V_O with added N near the a-HfO2/a-InGa3Zn2O8 interface, in the amorphous HfO2, 5.8 Å away from interface 1 | HISS (remark: one site in one model; a metastable level in HSE06; the same calculation in HSE06 missed its lab check) | ε(0/-1) − E_VBM, a-InGa3Zn2O8: 3.14 eV
interstitial-type H defect near the boundary of non-crystalline Al2O3 on non-crystalline InGa3Zn2O8, on the a-InGa3Zn2O8 side, 0.6 Å from interface 1, bonds: 1 O at charge +1, 1 Zn at charge -1 | TASK (remark: one site in one model; one charge is only metastable; the glass itself may hold the carrier; its depth differs with its charge; the same calculation in HSE06 missed its lab check) | ε(+1/-1) − E_VBM, a-InGa3Zn2O8: 2.73 eV